1. Al2CuMo [P4/mmm, tetragonal]: PBEsol formation energy -0.23 eV/atom
2. Al2Ag2S2TeSe [P1, triclinic]: PET-OMat-S (machine-learned potential) formation energy -0.61 eV/atom
3. Hg2Cu4Si2Te7S [P1, triclinic]: PBEsol formation energy -0.09 eV/atom
4. Bi2PbPo4 [R-3m, rhombohedral]: r²SCAN+rVV10+SOC (remark: doubtful: it includes the strain energy of another functional's geometry) formation energy -0.10 eV/atom
5. Co3Fe2Mn [Cmmm, orthorhombic]: r²SCAN formation energy -0.09 eV/atom
6. NiCsC2N2Br [I4/mmm, tetragonal]: optPBE-vdW formation energy -0.45 eV/atom
7. AlCu2TeSe2 [Cmc2_1, orthorhombic]: PBEsol formation energy -0.33 eV/atom
8. Fe2RuNi2Cu [C2]: r²SCAN (remark: doubtful) formation energy 0.10 eV/atom
9. Ti3Ir2NiGa3 [P-62m]: r²SCAN-L (remark: doubtful: it includes the strain energy of another functional's geometry) formation energy -0.75 eV/atom
10. NaKC2 [Pnma, orthorhombic]: r²SCAN formation energy 0.05 eV/atom
11. NiSc2 [Fd-3m, cubic]: TM (remark: doubtful: it includes the strain energy of another functional's geometry) formation energy -0.30 eV/atom
12. Ti12Cu3Ni [I4/mmm]: HSE06 (remark: doubtful: it includes the strain energy of another functional's geometry) formation energy -0.05 eV/atom
13. YHf2N3 [P-3m1]: HSE06 (remark: doubtful: it includes the strain energy of another functional's geometry) formation energy -1.82 eV/atom
14. ZrLaTe3 [C2/m, monoclinic]: r²SCAN+SOC (remark: doubtful: it includes the strain energy of another functional's geometry) formation energy -1.40 eV/atom
15. CaMnOS [Cmc21]: r²SCAN+rVV10 (remark: not the ground state; doubtful: it includes the strain energy of another functional's geometry) formation energy -2.22 eV/atom
16. Th2S2SeH2 [R-3m, rhombohedral], 2D sheet, thickness 1 layer: rVV10 formation energy -1.49 eV/atom
17. MnTaTi2 [P4/mmm, tetragonal]: rev-vdW-DF2 (remark: doubtful: it includes the strain energy of another functional's geometry) formation energy -0.13 eV/atom
18. SnAuAgS2Te [Cc, monoclinic]: PBEsol formation energy -0.13 eV/atom
19. VMn2Ca2O8 [C2, monoclinic]: HSE06 formation energy -2.45 eV/atom
20. PdTiGe [P6_3mc, hexagonal]: TM (remark: doubtful: it includes the strain energy of another functional's geometry) formation energy -0.68 eV/atom
21. In2Ni2Mg3 [R-3m, rhombohedral]: HSE06 (remark: doubtful: it includes the strain energy of another functional's geometry) formation energy -0.21 eV/atom
22. MoMgCaBaO6 [F-43m, cubic]: r²SCAN formation energy -2.88 eV/atom
23. Ga2Al3InSe5S [Cm, monoclinic]: PET-OMAD-S+D3(BJ) (machine-learned potential) formation energy -0.59 eV/atom
24. Sr2CaBN3 [P4/mmm]: rev-vdW-DF2 (remark: doubtful: it includes the strain energy of another functional's geometry) formation energy -1.15 eV/atom